Computed values

At the r2SCAN meta-GGA level, the sulfur-containing Σ = 5 (001) twist boundary in face-centred cubic Cu (substituted for Cu, areal solute concentration 1.56 atoms/nm²) (remark: the solute changed the boundary's structure) shows a minimum S-Cu distance of 2.31 angstrom, a QTAIM (Bader) atomic charge of the S solute of -0.81 e and an expansion normal to the boundary relative to the clean boundary of 0.04 angstrom.